Simulation summary

According to ωB97M-V//ωB97X-D3(BJ), gaseous Te(OH)(OtBu) (name: (tert-butoxo)(hydroxo)tellurium) has a positive-ion energy change on relaxing from the neutral's geometry of -0.27 eV.